monoclinic O<sub>2</sub>Zr in P2<sub>1</sub>/c, O vacancy, O3c site, q = 0 / HSE06 (remark: a lower structure may have been missed; this charge state may not be the stable one) / d(vacancy–Zr) for the closest Zr 2.00 Å / separation between the vacant lattice site and the 2nd closest neighboring zirconium atom 2.05 Å / 3rd shortest vacancy–Zr distance 2.16 Å / d(vacancy–O) for the closest O 2.47 Å / separation between the vacant lattice site and the 2nd closest neighboring oxygen atom 2.52 Å